First-principles data

At the optB88-vdW level, a cadmium-on-magnesium substitution (CdMg) in magnesium cobalt silicide Mg3Co4Si4 (I-43m, no. 217) (on 1 of 12 sublattice sites) (remark: doubtful: it includes the strain energy of another functional's geometry) shows a substitution energy of 0.9 eV.
At the DFT-r2SCAN level, Hf2S (dihafnium sulfide) (P-3m1, no. 164) shows a DOS near EF (about ±0.4 eV) of 0.293 states/eV per atom.
According to DFT-PBEsol, Nb substituting for Zr in Tl2ZrBr6 (R-3) (1 in 4) has a total spin moment ms of the cell of 1 μ_B and a maximum local spin moment of 0.974 μ_B.
At the DFT-PBEsol level, SrZn2Al6 (P4/mmm) (remark: doubtful) shows a DOS near EF (about ±0.4 eV) of 0.417 states/eV per atom.